First-principles data

LDA gives Cu4Br3Cl in P-43m a hole mass (harmonic mean over directions) of 0.582 m_e, a shear modulus (Hill average) of 10.15 GPa, a Young's modulus (Hill average) of 28.90 GPa, a highest zone-centre vibration of the computed cell of 258.0 cm⁻¹, an energy of mixing from CuCl and CuBr in the F-43m structure of 2.497 meV/atom and a Poisson's ratio (Hill average) of 0.424. PBE+D3(BJ) predicts that Hg3AsSe3SI in P63mc (remark: doubtful) has a hole mass (harmonic mean over directions) of 1.262 m_e. LDA predicts that Ga3AsP2O12 in C2 (remark: doubtful) has a hole mass (harmonic mean over directions) of 3.305 m_e. SCAN predicts that Mg2SnSiN4 in I-4 has a hole mass (harmonic mean over directions) of 1.091 m_e.